| crystal | space group | system | functional | remark | CBM effective mass [mₑ] |
|---|---|---|---|---|---|
| AlB3N4 | P-4m2 | +1.5% biaxial strain in the (110) plane | SCAN | - | 0.46 |
| Ge$_{3}$N$_{4}$ | I$\bar{4}$3d | under biaxial strain of +1.5% in the (111) plane | GGA-PBE | - | 0.20 |
| ordered W$_{0.5}$Mo$_{0.5}$Se$_{2}$ | P$\bar{6}$m2 | under biaxial strain of +2% in the (0001) plane | GLLB-SC | - | 0.68 |
| SrH$_{4}$O$_{3}$ | Pmc2$_{1}$ | (100) biaxial strain, ε$_{∥}$ = +1.6%, ε$_{⊥}$ = 0 | optB88-vdW | - | 0.48 |
| In4TeSe2S | P3m1 | - | PBE+D3 | doubtful: the gap is so narrow that the bands may be inverted | 0.07 |
| θ-Al$_{2}$O$_{3}$ | C2/m | under biaxial strain of -3% in the (001) plane | r²SCAN | - | 0.42 |
| TiSnSi$_{2}$O$_{8}$ | Immm | - | mBJ | - | 2.36 |
| Ca$_{2}$TiPbO$_{6}$ | P4/mmm | - | r²SCAN | - | 0.24 |
| ordered Zn$_{0.5}$Hg$_{0.5}$Br$_{2}$ | - | sheet, +1.2% equibiaxial in-plane strain | GGA-PBE | - | 0.40 |
| Cu$_{3}$NbSe$_{2}$S$_{2}$ | Cmm2 | - | r²SCAN | doubtful | 1.11 |
| bridgmanite (MgSiO3) | Pnma | +0.75% uniaxial strain along [100] | GGA-PBEsol | - | 0.43 |
| tetragonal SrZrO$_{3}$ | I4/mcm | uniaxial [001] strain of +1.6% | GGA-PBE | - | 0.71 |
| LiH$_{2}$OCl | Cmcm | constrained to the LiH$_{2}$OBr lattice | GGA-PBEsol | - | 0.47 |
| Sn$_{2}$ZrTiO$_{6}$ | Pmm2 | uniaxial [001] strain of +2% | LDA | - | 0.34 |
| ordered Cd$_{0.75}$Zn$_{0.25}$S | Cm | uniaxial [100] strain of +1.2% | r²SCAN | - | 0.16 |
| ordered ZrS$_{0.5}$Se$_{1.5}$ | - | sheet | rev-vdW-DF2 | doubtful | 0.42 |
| ScIn$_{2}$GaO$_{6}$ | R3 | - | r²SCAN | - | 0.30 |
| bayerite H$_{3}$AlO$_{3}$ | - | - | PBE+D3(BJ) | - | 0.43 |
| WMoO6 | P4/n | - | vdW-DF-cx | doubtful | 0.24 |
| BiSbO$_{4}$ | Cmmm | under biaxial strain of +1.6% in the (001) plane | r²SCAN+SOC | - | 0.71 |
| In$_{2}$Y$_{3}$Al$_{3}$N$_{8}$ | Pm | - | GGA-PBE | - | 0.21 |
| Cd$_{3}$F$_{2}$Br$_{2}$Cl$_{2}$ | Fmmm | uniaxial [001] strain of -0.5% | LDA | - | 0.28 |
| cubic Cs$_{3}$Sb | - | - | LDA | - | 0.15 |
| ordered Hf$_{0.75}$Zr$_{0.25}$O$_{2}$ | Pmm2 | under biaxial strain of +3% in the (010) plane | GGA-PBEsol | doubtful | 1.03 |
| cubic CsGeCl$_{3}$ | - | - | GGA-PBEsol | - | 0.12 |
| KSn$_{4}$P$_{3}$O$_{12}$ | R3c | - | GGA-PBEsol | doubtful: the result may have an error that comes from the set-up or the analysis | 1.34 |
| ZrNBr | - | sheet | LDA | - | 0.59 |
| ordered Sn$_{0.5}$Si$_{0.5}$Se$_{2}$ | C2 | (010) biaxial strain, ε$_{∥}$ = -4.5%, ε$_{⊥}$ = 0 | GGA-PBEsol | - | 0.30 |
| HfSnO$_{4}$ | P2$_{1}$/m | - | GGA-PBEsol | - | 0.41 |
| BeBrCl | Ima2 | uniaxial [001] strain of +1% | r²SCAN+D3(BJ) | - | 0.55 |
| ZnCl$_{2}$ | Ibam | - | PBE+D3(BJ) | - | 0.45 |
| paraelectric LiNbO$_{3}$ | R$\bar{3}$c | under an applied pressure of 16 GPa | GGA-PBE | - | 0.61 |